DFT results

crystal	symmetry	system	method	remark	result
AlSc₅N₆	No. 155	-	TPSS	-	hole mass (harmonic mean over directions) 0.383 m_e
ZnLiPO₄	No. 82	-1% [001] uniaxial strain	PBEsol	-	hole mass (harmonic mean over directions) 2.763 m_e; energy relative to the unstrained cell 0.174 meV/atom; uniaxial stress, positive in tension -0.368 GPa
Ta₂LiCsO₆	No. 225	-	PBE	doubtful	hole mass (harmonic mean over directions) 1.541 m_e
AlBN₂	No. 146	-	LDA	-	hole mass (harmonic mean over directions) 1.397 m_e
Al₅GaP₃As₃	No. 8	-	PBE	-	hole mass (harmonic mean over directions) 0.259 m_e
Zn2SSe	P3m1	-3.6% biaxial strain in the (0001) plane	r²SCAN	-	hole mass (harmonic mean over directions) 0.419 m_e; mean in-plane stress, positive in tension -5.915 GPa
AlB5N6	R32	-0.8% uniaxial strain along [11-20]	PBE+D3(BJ)	-	hole mass (harmonic mean over directions) 1.006 m_e; energy relative to the unstrained cell 1.307 meV/atom; uniaxial stress, positive in tension -5.328 GPa
AlGa₅N₆	No. 8	-	PBE+D3	-	hole mass (harmonic mean over directions) 0.447 m_e